DFT results

PBEsol on HSE06 geometries predicts that Si on In's site next to interstitial H in zinc-blende InP (F-43m) (charge +1, spin 1/2, about C3v symmetry) (remark: this charge is never the stable one) has a net spin on all the H atoms of 0.14 electrons, a net spin on all the In atoms of 0.12 electrons, a net spin on all the P atoms of 0.52 electrons and a net spin on all the Si atoms of 0.22 electrons.